Computed values

compound, space group, theory, remark, energy of mixing from TaCo3 and TaGa3 in the I4/mmm structure [meV/atom]
orthorhombic CoGa₂Ta, "F222, no. 22", r²SCAN, doubtful: the cell and its end members may not have kept one structure, 127.0